Computed values

Compound & Space group & Theory & Main component V_zz of the EFG tensor at B [×10²¹ V/m²] & Asymmetry parameter of the electric field gradient at B & Magnitude of the B quadrupole coupling constant [MHz] & Highest ν_NQR(B) [MHz] \\
\hline
tetragonal Ru2SiB2 & I4/mmm & r2SCAN meta-GGA & -1.21 & 0.00 & 1.19 & 0.595 \\